Simulation summary

Crystal, Space group, System, Method, Remark, "E_f − E_f,min for Cl sites, Cu-rich limit bounded by zero native defect formation energy [eV]"
Al3Cu2, P-3m1, "off-center substitutional Cl at the Al site, Al site with multiplicity 1 and Wyckoff letter a", RPBE, "not checked against measurements; a lower pair with a displaced host atom isn't counted; only metastable, as the same atoms are lower as a pair", 0.44